Calculated properties

With DFT (r2SCAN), we obtain for La3Ga3Ir2O12 (space group Ia-3d, no. 230) a net spin moment of 0.00 Bohr magnetons per atom.
Calculations on Ba5In3HfTa3O18 (space group P-1, no. 2) with DFT (r2SCAN) yield a net spin moment of 0.00 Bohr magnetons per atom.
With DFT (r2SCAN), we obtain for CaWN2 (space group P63/mmc) a net spin moment of 0.00 Bohr magnetons per atom.
Calculations on Sr2C3 (space group I-43d) with DFT (r2SCAN) yield a net spin moment of 0.00 Bohr magnetons per atom.
With DFT (r2SCAN), we obtain for HfTa2N2Se2 (space group P-3m1) a net spin moment of 0.00 Bohr magnetons per atom.
With r²SCAN+rVV10, we obtain for ordered In1.5Ga0.5O3 (space group Ia-3, no. 206) a net spin moment of 0.00 Bohr magnetons per atom.
Calculations on MnRuRh2GaSi (space group P3m1, no. 156) with DFT (r2SCAN) yield a net spin moment of 0.00 Bohr magnetons per atom.
Calculations on Al2Te3 (space group P2_1/c, no. 14) with r²SCAN+D4 yield a net spin moment of 0.00 Bohr magnetons per atom.
Calculations on Sr2AgGe3(PO4)6 (space group P1, no. 1) with r²SCANh (remark: the magnetic order is undecided) yield a net spin moment of 0.00 Bohr magnetons per atom.
With DFT (r2SCAN), we obtain for Mg2Sc7InZrTe14Se2 (space group R3m, no. 160) a net spin moment of 0.00 Bohr magnetons per atom.
With r²SCAN+rVV10, we obtain for Th2As2S (space group Pnma, no. 62) a net spin moment of 0.00 Bohr magnetons per atom.
Calculations on Mg3Zn16AlO(OH)20F19 (space group P1, no. 1) with DFT (r2SCAN) yield a net spin moment of 0.00 Bohr magnetons per atom.
With DFT (r2SCAN), we obtain for ZnGa2SnN4 (space group Pc, no. 7) a net spin moment of 0.00 Bohr magnetons per atom.
Calculations on Ir2AgP2Cl (space group I4/mmm, no. 139) with DFT (r2SCAN) yield a net spin moment of 0.00 Bohr magnetons per atom.
With DFT (r2SCAN), we obtain for ZnAl2Te4 (space group Pmn21) a net spin moment of 0.00 Bohr magnetons per atom.
Calculations on CuZnTi4N3 (space group P3m1, no. 156) with DFT (r2SCAN) yield a net spin moment of 0.00 Bohr magnetons per atom.
Calculations on HfTa2C2 (space group Immm) with DFT (r2SCAN) yield a net spin moment of 0.00 Bohr magnetons per atom.
Calculations on Ti16WRu15 (space group Fm-3m, no. 225) with DFT (r2SCAN) yield a net spin moment of 0.00 Bohr magnetons per atom.
With DFT (r2SCAN), we obtain for Ca2Ir2Sn (space group C2/c, no. 15) a net spin moment of 0.00 Bohr magnetons per atom.
With r²SCAN+rVV10, we obtain for CsZr18Si18Te18 (space group I4/mmm, no. 139) a net spin moment of 0.00 Bohr magnetons per atom.
Calculations on Sr8AgIn14SbSe16S16 (space group Pm, no. 6) with HSEsol yield a net spin moment of 0.00 Bohr magnetons per atom.
With DFT (r2SCAN), we obtain for Cu2CdSiS4 (space group I-42m, no. 121) a net spin moment of 0.00 Bohr magnetons per atom.
Calculations on Zr3C2 (space group R-3m, no. 166) with r²SCAN+rVV10 yield a net spin moment of 0.00 Bohr magnetons per atom.
With hybrid DFT (HSE06), we obtain for ZnGeN2 (space group P3m1, no. 156) a net spin moment of 0.00 Bohr magnetons per atom.